Computed values

Within r2SCAN+rVV10, cubic (B1) AlN with 8.33% cation-site Be and 8.33% anion-site O substitution (fully relaxed Al₄₄Be₄N₄₄O₄ supercell, one special quasi-random structure) (remark: not checked against measurements) is found to have a unit-cell parameter a of 4.019 angstrom. An O atom (bonded to 2 In, 1 Ga and 1 Zn; 3.61 Å from the defect) at interstitial H (charge -1; as a hydroxyl; nearest metals Ga at 2.2 Å, In at 2.5 Å, Zn at 2.6 Å, Ga at 2.7 Å and Ga at 2.8 Å) in amorphous InGaZnO4 (cooled at 3 K/ps) was studied in LAK on r2SCAN geometries (remark: such values missed their lab check; a learned potential made the glass; it may ionize in a larger cell; metals trap two of the electrons, and in HSE06 such forms are almost never as stable as charge +1; includes a lasting rearrangement of the glass), where its C_Q(¹⁷O) equals -3.64 MHz. An O atom (bonded to 3 In and 1 Ga at 1.95 to 2.39 Å) in a-In–Ga–Zn–O with cation ratio In:Ga:Zn = 3:2:1 (pristine, quenched model 2) was studied in r2SCAN meta-GGA (remark: such values missed their lab check; a learned potential made the glass; the sign means little, as η is near 1), where its C_Q(¹⁷O) equals 1.93 MHz and its asymmetry ηQ of the quadrupole coupling tensor equals 0.96. interstitial H near the interface of Si4O5N2 on Si(001) (5.5 Å into the Si from interface 1, bonded to 2 Si at charge +1, bonded to 1 Si at charge -1) was studied in HISS (remark: one site in one model; its depth differs with its charge; the same calculation in HSE06 missed its lab check), where its defect level (+1/-1) above EV of silicon equals 1.11 eV. Within ωB97M-V without VV10//ωB97X-D3(BJ), gaseous nBuNH2 (name: butylamine) is found to have a molecular dipole moment of 1.36 D and a mean static electronic polarisability of 9.41 Å3. Within RPBE, MeNH2 adsorbed on Ru(0001), with a full layer of H in fcc hollows (molecularly adsorbed at 0.99 per nm²) (remark: not checked against measurements) is found to have an Ead (negative values indicate attraction to the surface) of -0.01 eV. Within r2SCAN ΔSCF on r2SCAN+rVV10 geometries, a surface Ti atom (bonded to 4 N, and to N of the adsorbate; 0.2 Å below the adsorbate-free surface's top heavy atom; one of 2 alike) beside adsorbed atomic N on bare TiN (100) substrate (coverage 0.86 × 10¹⁴ cm⁻²) (remark: its lab check passed, but had no case like this; its calibration, in a metal, may not carry over; a bond of the surface opens) is found to have a Ti 2p3/2 BE (vs. EF, one-point calibration to experiment) of 454.65 eV. A P atom (bonded to 3 H, and to Rh of the surface) of intact adsorbed PH3 on bare (111)-oriented rhodium surface (coverage 1.01 × 10¹⁴ cm⁻²) was studied in r2SCAN+rVV10 (remark: at best metastable, as a reacted form is lower), where its interatomic distance between bonded P and H atoms equals 1.41 angstrom, its r(P_ads–Rh_surf) equals 2.19 angstrom and its height above the topmost non-hydrogen atom of the adsorbate-free surface equals 2.4 angstrom. Al/Sc-terminated Al₃Sc(111) with one Sc atom 4.9 Å below the surface replaced by Ge was studied in RPBE on rescaled rev-vdW-DF2 geometries (remark: the same calculation in rev-vdW-DF2 missed its lab check on pure metals), where its formation energy of substitutional Ge on the Sc site (referenced to the elemental solids) equals 2.83 eV. Within r2SCAN-D4//ωB97X-D3(BJ), the gas-phase electron-impact dissociative ionization SbH₂(NH₂) + e⁻ → NH₂⁺ + SbH₂ + 2e⁻ (remark: not checked against measurements) is found to have a 0 K thermochemical threshold energy of 13.45 eV. initially bare Si(100), with buckled dimers (p(2×2)), after adsorbing 16.9 F per nm² (1.18 nm² cell) was studied in r2SCAN+rVV10 (remark: a rebuilt layer, which a real surface needn't reach), where its broken back-bond count per simulation cell equals 8. The N_As–Vac_As pair in GaAs (charge 0, spin 1/2, about C1 symmetry, nucleus: As with 4 Ga at 2.43 to 2.56 Å, 2.56 Å from the atom with the most spin) was studied in DD-PBE0 on HSE06 geometries (remark: this charge is never the stable one; the isotropic part lacks core polarization), where its ⁷⁵As isotropic hyperfine coupling constant a_iso equals 153 MHz and its b(⁷⁵As) (anisotropic hf term, A∥ = a + 2b) equals 20.9 MHz. Within non-spin-polarized r2SCAN+rVV10//rev-vdW-DF2, the reaction cod* → cyclo[CH2CH2CHCHCH2CHCHCH]* + H* on θ-CuAl2(001) (cod: 1,5-cyclooctadiene) (remark: the same calculation in rev-vdW-DF2 missed its lab check; these minima needn't be the lowest) is found to have a forward reaction barrier relative to the local minimum directly before the TS of 0.828 eV and a reverse Ea from the product-side minimum next to the TS of 0.304 eV. A surface Mo atom (bonded to 10 Mo, and to Cl and Ti of the adsorbate; level with the adsorbate-free surface's top heavy atom; one of 4 alike) beside reacted TiCl4 (split into Cl2Ti (on Mo) and 2 × Cl (on Mo)) on bare Mo(110) (coverage 0.89 per nm²) was studied in r2SCAN+rVV10 (remark: other products may be lower), where its smallest bonded Mo–Mo distance equals 2.68 angstrom, its longest Mo–Mo bond length equals 3.16 angstrom, its r(Mo_surf–Cl_ads) equals 2.59 angstrom and its r(Mo_surf–Ti_ads) equals 2.60 angstrom. Within r2SCAN+rVV10, the reaction Al-O + H2O → Al-OH + H-O of one molecule with one Al-O bond in amorphous HfAl2O5 (at one 1.75 Å bond picked as typical, with the attacked Al bonded to 4 O, and the leaving O to 1 Al and 2 Hf at angles of 96° and 126° to the bond) (remark: barely checked against measurements; a learned potential made the glass; other bonds change too; probably about 0.2 eV too low, to judge by coupled cluster on molecules; the search is unsure in glasses with a metal; the attacked bond doesn't fully break; includes a lasting rearrangement of the glass) is found to have a transition state energy ETS (referenced to the free gas and pristine glass) of 1.34 eV. polar o-HfO₂ co-doped on the cation sublattice with Y (12.5%) and Nb (12.5%) (fully relaxed, one Hf₂₄Y₄Nb₄O₆₄ SQS, uniform shift-across (SA) switching path through Pbcm, O passing through the cation planes) was studied in r2SCAN+rVV10 (remark: this method missed its lab check; real films switch at far lower fields), where its Ec (intrinsic, max. path slope, forward) equals 16.0 MV/cm and its intrinsic switching field from the maximum slope of the energy path, backward equals 16.5 MV/cm. Within rev-vdW-DF2//r2SCAN+rVV10, the reaction O-H* + SiCl4 → O-SiCl3* + HCl (first ligand exchange) on hydroxylated monoclinic-phase ZrO₂ (1̄11), bridging OH site density 4.5 per nm² (lateral cell area of 1.33 nm²) (remark: not checked against measurements) is found to have a reactant adsorption energy (negative if bound) of -1.57 eV, an energy of reaction between isolated reactants and isolated products of -0.99 eV and a reaction energy at the most stable site found, from separated reactants to separated products of -1.06 eV. Within LAK on r2SCAN geometries, a Zn atom (bonded to 4 O; 2.46 Å from the defect) at interstitial H (charge -1; as a hydroxyl; nearest metals Zn at 2.5 Å, Zn at 2.5 Å, Zn at 2.5 Å, Ga at 3.2 Å and Ga at 3.2 Å) in amorphous In-Ga-Zn oxide (In:Ga:Zn = 1:2:1) (remark: such values missed their lab check; a learned potential made the glass; metals trap two of the electrons, and in HSE06 such forms are almost never as stable as charge +1; includes a lasting rearrangement of the glass) is found to have an electric quadrupole interaction constant C_Q(⁶⁷Zn) of 26.1 MHz. The point defect P_Sn in cassiterite (SnO₂) (defect charge +1, conc. 1E20 cm-3, w/o free-carrier scattering, directional avg.) was studied in PBEsol (partly with r2SCAN force constants) + T-matrix and Boltzmann transport (remark: the same calculation in r2SCAN missed its lab check on dopants that give free carriers; the defect's scattering is probably a little low), where its lattice thermal conductivity (LTC) at T = 200 K equals 44.2 W m⁻¹ K⁻¹, its lattice thermal conductivity (LTC) at T = 400 K equals 22.2 W m⁻¹ K⁻¹ and its lattice thermal conductivity (LTC) at T = 600 K equals 14.9 W m⁻¹ K⁻¹. Within RPBE//r2SCAN+rVV10, the etch step (*NH)2(*O)Si(OH) + HF(g) → (*NH)(*O)SiF(OH) + *NH2 (HF breaking the Si-N back bond) on amorphous Si₂N₂O terminated with 1.7 NH₂, 3.4 OH and 3.4 NH groups per nm² (reacting Si: initial d(Si-O) = 1.62, 1.66 Å, d(Si-N) = 1.70, 1.73 Å, 1.73 Å bond broken, 1.18 nm² supercell) (remark: r2SCAN+rVV10 missed its lab check on barriers; a higher saddle may lie on the way; its edge-sharing tetrahedra may be unusually reactive; one patch of a glass that a learned potential made; one site of one small amorphous model; the surface is metastable, as it has a lower form) is found to have an energy barrier from the adsorbed reactants to the transition state of 0.92 eV, a saddle-point energy relative to the separated-reactant asymptote of 0.50 eV and an Ea,rev of 0.98 eV. Within r2SCAN+rVV10, the polar Pca2₁ phase of Hf₀.₅Zr₀.₅O₂ with 6.25 cat.% V and N on 3.12% of anion sites (σ = 0, one Hf₁₅Zr₁₅V₂O₆₂N₂ SQS supercell, coherent polarization reversal with polar/spacer layer exchange) (remark: another path to the same state is lower) is found to have a transition-state volume per cation of 35.27 Å3 and a theoretical electronic band gap (at the transition state) of 2.7 eV. gaseous GeH(OMe)3 (name: trimethoxygermane) was studied in ωB97M-V//ωB97X-D3(BJ) (remark: the ion is at best metastable), where its proportion of Ge 4p character in the extra electron's orbital in the optimised anion structure equals 38 %, its proportion of O 2p character in the extra electron's orbital in the optimised anion structure equals 30 %, its proportion of Ge 4s character in the extra electron's orbital in the optimised anion structure equals 20 %, its proportion of H 1s character in the extra electron's orbital in the optimised anion structure equals 4 % and its r_rms of the extra electron's orbital in the relaxed anion equals 1.9 angstrom. electron-impact cracking of BBrI gas to BBr⁺ + I + 2e⁻ was studied in r2SCAN-D4//ωB97X-D3(BJ) (remark: not checked against measurements), where its 0 K thermochemical threshold energy equals 11.71 eV. Within scalar-relativistic r2SCAN, a neutral K atom interacting with a neutral Cr atom in vacuum (lowest-energy state found, separate α and β spatial orbitals) is found to have a number of excess majority-spin electrons at a distance of 1.8 Å of 5, a number of excess majority-spin electrons at a distance of 2 Å of 5, a number of excess majority-spin electrons at a distance of 2.2 Å of 5, a number of excess majority-spin electrons at a distance of 2.4 Å of 5 and a number of excess majority-spin electrons at a distance of 2.6 Å of 5. Within r2SCAN + Boltzmann transport with a constant mean free path, Zr5Sb3S (space group P63/mcm) (r2SCAN structure) (remark: not checked against measurements) is found to have a transverse orbital magnetoresistance Δρ/ρ at Bλ = 100 T nm (averaged over three axes) of 4.4 %, a transverse orbital magnetoresistance Δρ/ρ at Bλ = 1000 T nm (averaged over three axes) of 91 %, an orbital Δρ∥/ρ0 averaged over three axes at Bℓ = 100 T·nm of 2.1 % and an orbital Δρ∥/ρ0 averaged over three axes at Bℓ = 1000 T·nm of 26 %. A C atom (bonded to H and 2 C; one of 3 alike) of intact adsorbed pyridine on HfO₂ (amorphous, 6.7 surface OH per nm²) (coverage 0.84 × 10¹⁴ cm⁻²) was studied in r2SCAN ΔSCF on r2SCAN+rVV10 geometries (remark: its lab check passed, but had no case like this; one small patch, and a learned potential made the glass), where its C 1s XPS binding energy referred to the vacuum level of the surface before adsorption and calibrated to a single measured peak equals 289.97 eV. Within HSE06 on r2SCAN+rVV10 geometries, ilmenite-type NdScO3 (stress-free) (remark: not checked against measurements; the ilmenite-type cell's phonons weren't tested) is found to have a total energy with respect to the perovskite phase of 506.1 meV per formula unit. Within PBE0-D3(BJ)//ωB97X-D3(BJ), the gas-phase DEA reaction e⁻ + CuI → Cu⁻ + I (remark: not checked against measurements; includes a large, rough spin-orbit shift) is found to have a 0 K thermochemical threshold energy of 1.66 eV. Within ωB97X-D3(BJ), gaseous AlMe(NiPr2)⁺ (singlet, cation of: (diisopropylamido)(methyl)aluminium) is found to have a distance from central Al to ligand C of 1.906 angstrom, an aluminum–nitrogen distance of 1.726 angstrom and a C–Al–N angle of 179 degrees. Within r2SCAN meta-GGA, the point defect Tiᵢ in 4H-SiC (lowest-energy configuration for each charge state) (remark: not checked against measurements) is found to have a double donor level (2+/+) above Ev of 1.44 eV, a pressure coefficient of ε(+2/+1) − EV of -1 meV/GPa and a rate of change with pressure of EC − ET for the (+2/+1) level of 3 meV/GPa. Within r2SCAN+rVV10//rev-vdW-DF2, the reaction Al(EtCp)Cl* → Al(EtCp)* + Cl* on Al/Ni-terminated NiAl(110) (remark: the same calculation in rev-vdW-DF2 missed its lab check) is found to have an Ea from the adsorbed reactant of 0.08 eV. A full inhibitor layer of (3-aminopropyl)triethoxysilane (bound by APTES → SiC9H22NO3* + H*, opening a bond of the surface) on non-crystalline Si₃N₄ with 4.3 surface NH₂ and 4.3 surface NH per square nanometer (1.7 molecules per nm² in a 1.16 nm² surface cell) was studied in rev-vdW-DF2//r2SCAN+rVV10 (remark: r2SCAN+rVV10 missed its lab check on layers' densities and losses; one patch of a glass that a learned potential made; sensitive to the site; the slab has a lower form; this layer may not form), where its average reaction energy per molecule equals -1.53 eV and its reaction energy for returning the most weakly bound molecule to the layer equals -1.83 eV.